| Compound | Symmetry | System | Theory | Remark | Result |
|---|---|---|---|---|---|
| La₃ZnIn₂ | P4/mmm | (101)-oriented surface, 10.8 Å thin film | PBEsol | - | density of states N(E) averaged over approximately EF ± 0.2 eV 1.048 states/eV per atom |
| AuAg₈ | - | film, in (110) orientation,, t_film ≈ 12 Å, surface ∥ parent {100}_cubic, outermost Ag → Cd | HSE06 | - | density of states N(E) averaged over approximately EF ± 0.2 eV 0.262 states/eV per atom |
| CrAg₈ | I4/mmm | (001)-oriented surface, 8.1 Å thin film | HSE06 | doubtful | density of states N(E) averaged over approximately EF ± 0.2 eV 0.257 states/eV per atom; near-EF spin polarization 5.39 % |
| SnSeTe | Pnma | (010)-oriented surface, 4.0 Å thin film | rev-vdW-DF2 | doubtful | density of states N(E) averaged over approximately EF ± 0.2 eV 0.857 states/eV per atom |
| Ta₅Pd | Cmmm | (100)-oriented surface, 4.6 Å thin film | PBEsol | - | density of states N(E) averaged over approximately EF ± 0.2 eV 1.253 states/eV per atom |
| VHf₂NbC₄ | C2/m | (010)-oriented surface, 6.3 Å thin film | optB88-vdW | - | density of states N(E) averaged over approximately EF ± 0.2 eV 0.356 states/eV per atom |
| Ti₃Cu₄Al₂ | P-3m1 | (11-20)-oriented surface, 4.2 Å thin film | HSE06 | - | density of states N(E) averaged over approximately EF ± 0.2 eV 0.274 states/eV per atom; near-EF spin polarization -7.58 %; highest spin moment of any atom 1.030 μB |
| Sc3C | R-3m | (11-20) surface, 4.9 Å film | HISS | - | density of states N(E) averaged over approximately EF ± 0.2 eV 0.741 states/eV per atom |
| MgPtPdAl | F-43m | (110)-oriented surface, 13.1 Å thin film | PBEsol | - | density of states N(E) averaged over approximately EF ± 0.2 eV 0.424 states/eV per atom |
| TiNbCN | C2/m | (110)-oriented surface, 7.8 Å thin film | HSE06 | - | density of states N(E) averaged over approximately EF ± 0.2 eV 0.239 states/eV per atom |
| V₄WIr₅ | P4/mmm | (110)-oriented surface, 3.9 Å thin film | r2SCAN | doubtful | density of states N(E) averaged over approximately EF ± 0.2 eV 1.143 states/eV per atom |
| Sc₂IrO₆ | P4₂/mnm | (001)-oriented surface, 4.7 Å thin film | r2SCAN | - | density of states N(E) averaged over approximately EF ± 0.2 eV 0.692 states/eV per atom |
| Ru₅PdGa₆ | Immm | (001)-oriented surface, 19.1 Å thin film | HSE06 | - | density of states N(E) averaged over approximately EF ± 0.2 eV 0.350 states/eV per atom |
| MoNi₂Si₂ | P4/mbm | - | HSE06 | - | density of states N(E) averaged over approximately EF ± 0.2 eV 0.098 states/eV per atom |
| RhCu₅ | Cmmm | (100)-oriented surface, 5.5 Å thin film | vdW-DF-C09 | - | density of states N(E) averaged over approximately EF ± 0.2 eV 0.760 states/eV per atom |
| RhGa4 | P-421c | (001) surface, 9.7 Å film | BLYP | doubtful | density of states N(E) averaged over approximately EF ± 0.2 eV 0.290 states/eV per atom |